Compound; Symmetry; System; Theory; M_tot(with vacancy) − M_tot(pristine) [μB]
Ta2ZrC3; Immm, orthorhombic; neutral missing carbon atom; r²SCAN; 0.00
Pt8Ba3K; R3m, rhombohedral; neutral missing barium atom; r²SCAN; 0.00
LaInO; P4/nmm; neutral La vacancy; r²SCAN; 0.00
laihunite (Fe3Si2O8); -; neutral missing oxygen atom; r²SCAN; 0.10